Compound; Case; Theory; Remark; Site-averaged initial-state O 1s CLBE shift relative to the same sites without the defect [eV]
low-density a-InGaZnO4 (ρ = 5.24 g/cm³); "12 O atoms (those within 4 Å of the defect) at an O vacancy holding one H (charge -1; as H on metal; the missing O was bonded to 2 Ga and 2 Zn; nearest metals Ga at 1.8 Å, Zn at 2.5 Å, Ga at 2.9 Å, In at 3.3 Å and Zn at 3.5 Å)"; r2SCAN meta-GGA; "not checked against measurements; a learned potential made the glass; it may ionize in a larger cell; metals trap two of the electrons, and in HSE06 such forms are almost never as stable as charge +1; includes a lasting rearrangement of the glass; without the cell's charged background, about 0.2 eV higher per unit of positive charge"; -0.12